First-principles data

With r²SCAN, we obtain for a Ga atom (with a share of the trapped electrons; neighbours O at 1.88, 1.89 and 1.93 Å; nearest metal Ga at 2.45 Å; 5.11 Å from the defect) at interstitial H (charge -1; as a hydroxyl; nearest metals Ga at 2.3 Å, Ga at 2.5 Å, Ga at 2.7 Å, Ga at 2.8 Å and Ga at 3.0 Å) in amorphous Ga2O3 (remark: such values missed their lab check; a learned potential made the glass; metals trap two of the electrons; includes a lasting rearrangement of the glass) a ⁷¹Ga quadrupole coupling C_Q (eQV_zz/h) of -27.3 MHz and a quadrupole asymmetry parameter η of 0.46.
With ωB97M-V//r2SCAN+rVV10, we obtain for the reaction Si(hfac)4* + 4 H* (on O) → Si vacancy holding 4 H + Si(hfac)4(g) at a top Si atom (originally bonded to 4 O) on amorphous SiO$_{2}$ (1.4 free OH per nm²) (cell area 1.45 nm²) (remark: not checked against measurements; a state may be metastable; another Si also takes a fifth neighbour, which the equation doesn't show; crowded by its periodic images; one patch of a glass that a learned potential made; the site is in a strained three-membered ring; the surface is metastable, as it has a lower form) an energy required for desorption of the etch product of 1.77 eV.
Calculations on Mg on Zr's site in monoclinic ZrO2 (P21/c) (net spin 1 μB at charge -1 and 0 μB at charge -2) with HSE06 (remark: one charge is never the lowest (negative U); such values missed their lab check) yield an effective phonon frequency ħΩ for charge state -1 in the -1/-2 configuration coordinate diagram of 37 meV, a lattice relaxation energy in charge state -2, starting from the relaxed structure of charge state -1 of 1.42 eV, a Huang–Rhys factor S for relaxation in charge state -2 from the geometry of charge state -1 of 31, an effective phonon frequency ħΩ for charge state -2 in the -1/-2 configuration coordinate diagram of 42 meV and a luminescence band width at 0 K for capture of an electron by the defect with charge -1 of 0.61 eV.
With r2SCAN+rVV10, we obtain for a short-circuited metal-insulator-metal stack (metal: Mo(110), insulator: wurtzite Al$_{0.67}$Sc$_{0.33}$N(0001)) (8 cation planes thick, ordered alloy with zigzag chains of the rarer cation, bcc Mo strained to fit the film, abrupt single-domain model, polarized from bottom to top, with one N moved from the film's outermost layer into the electrode at the top interface, one per 83 Å², neutral cell, planes counted from the interface that the polarization points away from) (remark: not checked against measurements) a DOS at the Fermi level in cation layer 7 of 0.016 per eV per cation and a DOS at the Fermi level in cation layer 8 of 0.075 per eV per cation.
Calculations on the etch step (*Ge)2(*GeH)Ge(OH) + H2O(g) → (*Ge)2Ge(OH)2 + *GeH2 (H2O breaking the Ge-Ge dimer bond) on Ge(100)-2×1 with each dimer capped by one OH and one H and all OH aligned along one side of the row (at the Ge (initially O 1.80 Å, Ge 2.44/2.45/2.51 Å) where the 2.51 Å bond breaks, 1.28 nm² cell area) with r2SCAN+rVV10 yield a Δμ$_{⊥}$ per cell (initial surface → adsorbed products, outward positive) of 0.11 e Å.
Calculations on an ordered alloy with Cr substituting for 1 of 8 Ti atoms in TiN (titanium nitride) (Fm$\bar{3}$m) (neutral Ti7CrN8 cell of symmetry Fm-3m, in tension along [100], other stresses relaxed) with r²SCAN (remark: the magnetic moment jumps along the path) yield a d(Cr–N) of the most stretched bond at tensile strain ε = 0% of 2.093 Å, a d(Cr–N) of the most stretched bond at tensile strain ε = 1% of 2.113 Å, a d(Cr–N) of the most stretched bond at tensile strain ε = 2.5% of 2.143 Å, a d(Cr–N) of the most stretched bond at tensile strain ε = 5% of 2.195 Å, a d(Cr–N) of the most stretched bond at tensile strain ε = 6.2% of 2.229 Å and a d(Cr–N) of the most stretched bond at tensile strain ε = 7% of 2.254 Å.
With r2SCAN molecular dynamics, we obtain for the recoil ejection of HfF5 from the surface of rearranged form of amorphous HfO2 with F, then modified (added HF: 1.7 per nm²) (single trajectory, E$_{recoil}$ = 10.25 eV, HfF$_{5}$ with its bridging ligands kicked collectively along the outward normal, 1 Hf–O + 4 F–Hf bonds to the surface, Hf depth 1.84 Å below the top atom, cell area 1.19 nm², 0 K) (remark: may be off, as the trajectory didn't conserve energy well; a learned potential made the glass) an outgoing polar angle θ$_{out}$ of HfF$_{4}$ at the point of escape of 41 °, a surface-parallel component of the HfF$_{4}$ translational energy at escape of 0.40 eV, a kinetic energy of the HfF$_{4}$ group about its centre of mass as it comes free of 0.59 eV, a slab kinetic energy as HfF$_{4}$ clears the surface of 2.42 eV and a maximum substrate atom displacement at the moment of HfF$_{4}$ escape of 2.78 Å.
Calculations on one hafnium atom on free-standing monolayer 1H-WSe$_{2}$ with oxygen in place of one selenium of the upper face with r2SCAN+rVV10 (remark: this method missed its lab check; a lower state that displaces an atom of the sheet isn't counted) yield a binding strength at the deepest site, measured from the isolated atom (positive if bound) of 3.78 eV, a ΔE at the most stable site vs. bulk Hf of 2.90 eV and an energy of the lowest-energy site referenced to the adatom on the pristine sheet of -2.01 eV.
With r2SCAN+rVV10, we obtain for the etch step *NH + HCl(g) → Cl (held as an anion, near the surface but with no covalent bond to it) + *NH-H (HCl splitting its H-Cl bond) on AlN(10$\bar{1}$0) passivated with a single NH$_{2}$ on every outermost Al and a single H on every outermost N (in-plane cell area of 0.93 nm²) a HOMO level of the slab before the etch step (E$_{vac}$ = 0) of -5.28 eV and a lowest unoccupied level of the slab relative to the vacuum level before reaction of -1.14 eV.
With HSE06, we obtain for interstitial O near the interface of amorphous SiO2 on amorphous InGaZnO4 (4.7 Å into the amorphous InGaZnO4 from interface 1, bonded to 1 Ga + 1 In + 1 O at charge +2, bonded to 2 Ga + 2 In at charge -2) (remark: one site in one model; a metastable level; the glass itself may hold the carrier; includes a wider rearrangement of the stack; the defect moves or rebonds away from this site; not converged with the cell's size; this method missed its lab check) a Fermi level above the amorphous InGaZnO$_{4}$ VBM at which charge states 0 and -1 have equal formation energy of 2.57 eV, a CTL (0/-1) depth below the a-InGaZnO$_{4}$ CBM of 0.06 eV, a Fermi level above the amorphous SiO$_{2}$ VBM at which charge states 0 and -1 have equal formation energy of 2.92 eV and a CTL (0/-1) depth below the a-SiO$_{2}$ CBM of 4.55 eV.
Calculations on interstitial O at the coincidence interface of C54 TiSi2(001) with two sheets of graphene (area per solute 0.59 nm², surface cells matched 1:4, θ = 0.1°, ε$_{graphene}$ = -2.8% and -3.4%, a < b < c convention) with RPBE+D4 (remark: the same calculation in r2SCAN missed its lab check; an idealized interface, with no sites tried inside the graphene; on the faces it's nearly two separate defects; the fracture surfaces are metastable) yield a change in Griffith work of interfacial separation per solute atom (Rice-Wang, negative if embrittling), solute on the TiSi$_{2}$ fracture surface of -0.81 eV.
With optB86b-vdW on r2SCAN geometries, we obtain for cobalt at the silicon position in NbSi$_{2}$ (niobium disilicide) (P6$_{2}$22) (rich limits from the elemental reference phases or the onset of spontaneous vacancy formation, neglecting secondary compound phases) (remark: not checked against measurements) a heat of solution of bulk cobalt at the Nb-rich limit of 0.59 eV and a heat of solution of bulk cobalt at the Si-rich limit of 1.39 eV.
Calculations on cadmium at the boron position in Al$_{7}$BN$_{8}$ (Cm) (ordered alloy, elemental reference states for all atomic chemical potentials) with rev-vdW-DF2 with HSE06 band edges (remark: not converged with the cell's size; not checked against measurements) yield a formation energy with the Fermi level at midgap of 1.71 eV and a lowest-formation-energy charge state at midgap of -1 e.
Calculations on the reaction AlH(Cp)* → AlH* + (Cp)* on Al/Cu-terminated η2-CuAl(001) (axes b < c < a) with harmonic transition-state theory on optB88-vdW//rev-vdW-DF2 (remark: the same calculation in rev-vdW-DF2 missed its lab check on barriers) yield a log₁₀ of the forward rate constant k$_{f}$ (s⁻¹) at 200 °C of 9.2, a log₁₀ of the forward rate constant k$_{f}$ (s⁻¹) at 300 °C of 9.7, a log₁₀ of the forward rate constant k$_{f}$ (s⁻¹) at 400 °C of 10.1 and a base-10 logarithm of the per-site reverse rate constant in s⁻¹ at 300 °C and unit coverages of 6.9.
Calculations on SiH2I adsorbed on Ni/Si-terminated NiSi(111) precovered with 1.9 (EtCp) per nm² (1.54 nm² cell) with rev-vdW-DF2 (remark: this method missed its lab check on clean surfaces; the clean surface's cell may differ in width) yield an adsorption energy difference from the bare surface (positive if weaker) of -0.03 eV.
Calculations on the etch step *InBr2 + HBr(g) → *InBr2-Br + H (on 1 Br), where Br is shared with In (HBr splitting its H-Br bond; once the site has reacted with 2 HBr) on pristine bixbyite In$_{2}$O$_{3}$(111) (in-plane cell area of 1.78 nm²) with r2SCAN+rVV10 (remark: the reference surface relaxed to a lower form; the site starts with other ligands than the equation's; charges from the smooth valence density) yield a q$_{Bader}$(reacting O) at the TS of -1.27 e, a q$_{Bader}$(reacting In) at the TS of 1.89 e, a q$_{Bader}$(reacting Br) at the TS of -0.39 e and a q$_{Bader}$(reacting H) at the TS of 0.27 e.